Calculated properties

At the PBEsol level, ZrBaO<sub>2</sub> in R3m, No. 160 (ε_[0001] = -1%, uniaxial) (remark: doubtful) shows an electronic density of states near the Fermi level (within about 0.2 eV) of 0.296 states/eV per atom.

At the optB88-vdW level, vanadium(II) chloride (VCl<sub>2</sub>) in C2/m, No. 12 (+2.25% (001) biaxial strain) shows a magnetization M of 0.00 μ_B/atom.

At the PBE level, In2GaAl4As7 in Imm2 shows a directional harmonic mean hole mass ⟨1/m<sub>h</sub>*⟩⁻¹ of 0.298 m_e.

According to optB88-vdW, AlNiLa<sub>2</sub>O<sub>6</sub> in C2/m, No. 12 has a magnetization M of 0.10 μ_B/atom.

At the HSE06+D3(BJ) level, a two-dimensional structure of CuLiBr<sub>2</sub> (uniaxially strained in-plane by -1%, normal to a shortest lattice vector) shows a theoretical electronic band gap of 4.06 eV.

In the lab, BN (hexagonal, P63/mmc) shows a band gap of 5.8 eV (direct). According to HSE06, rock-salt boron nitride has a theoretical electronic band gap of 2.13 eV.

At the PBE level, a two-dimensional structure of BiSnSbTe<sub>4</sub> (ε<sub>yy</sub> = +3%, other strain components zero, y in-plane and ⊥ shortest lattice vector) shows a directional harmonic mean hole mass ⟨1/m<sub>h</sub>*⟩⁻¹ of 0.403 m_e, a strain energy per atom of 4.865 meV atom⁻¹ and a uniaxial membrane stress (negative in compression) of 2.142 N/m.

At the LDA level, NiRuHf<sub>2</sub>Si<sub>2</sub> in R-3m, No. 166 shows an atomic volume of 16.6 Å^3/atom.